Computed values

At the DFT-HSE06 level, Lu8O8H7F [#160] shows a hole conductivity effective mass (directional harmonic mean) of 1.105 m0 and a LuOF–LuOH mixing energy (R-3m endmembers as reference) of 4.316 meV per atom.
At the SevenNet-l3i5 (machine-learned potential) level, the (001) Hf2TaNbGe2 surface [#71] (7.3 Å film) shows a γ_surf of 1.37 J m⁻².
At the PET-MAD-S 1.6 (machine-learned potential) level, a substitutional Br impurity in black P [#64] (1 in 24) (remark: doubtful: it includes the strain energy of another functional's geometry) shows a substitutional energy of 2.21 eV.
According to HISS, a substitutional Nb impurity at the Sc site in ScFe4Ga [#216] (1 in 4) (remark: doubtful) has a total spin moment ms of the cell of 40.81 μB.
According to DFT-r2SCAN, the (010) surface of PtAuAg2 [C2/m] (4.2 Å film) has a calculated electronic band gap of 0.00 eV.
According to DFT-r2SCAN, Mn5Co6Si [#71] has an atomic volume of 11.3 A^3/atom.
According to PBEsol0, a substitutional Ag impurity at the Si site (site 1 of 2) in 4H-SiC [#186] (6.25% Ag) (remark: doubtful) has a calculated maximum gap around the Fermi energy of 1.190 eV, a total spin moment ms of the cell of 0.500 μB and a maximum spin magnetic moment on a single atom of 0.132 μB. As measured, undoped SiC (4H, P63mc) has a band gap of 3.27 eV.
According to HISS, the (010) surface of Ir5RhAl6 [Cmmm] (6.3 Å film) (remark: doubtful: it includes the strain energy of another functional's geometry) has a γ_surf of 2.44 J m⁻².
At the HSE12s level, Ba2YO3F [#129] shows a calculated electronic band gap of 5.19 eV.
According to DFT-r2SCAN, the (110) SrRh2SiGe surface [#129] (6.3 Å film) has a γ_surf of 1.15 J m⁻².
At the r2SCAN+rVV10 level, a sheet of NiO2 [P63mc] (2 layers) shows an average electron effective mass of 0.87 m0.
According to optPBE-vdW, Ti12FeCo3 [C2/m] (remark: doubtful: it includes the strain energy of another functional's geometry) has a Ti3Fe–Ti3Co mixing energy (Immm endmembers as reference) of 2.130 meV per atom.
At the SOGGA level, the (11-20) surface of Co4NiCu [P3m1] (3.7 Å film) (remark: doubtful: it includes the strain energy of another functional's geometry) shows a γ_surf of 2.89 J m⁻².
According to DFT-PBEsol, Ge substituting for Hg in zinc-blende HgSe [F-43m] (1 in 16) has a calculated maximum gap around the Fermi energy of 0.290 eV and a calculated highest occupied to lowest unoccupied eigenvalue gap of 0.290 eV. Experiment gives undoped HgSe (F-43m) a band gap of 0.0 eV (zero-gap material).
According to HISS, Mg3Ti5BiO15 [#1] (close pair) (remark: doubtful: it includes the strain energy of another functional's geometry) has an E(pair) − E(isolated defects) of -1.063 eV.
According to MGGAC, the (100) Sc2Se3 surface [#11] (13.0 Å film) has an ionization energy of 7.11 eV.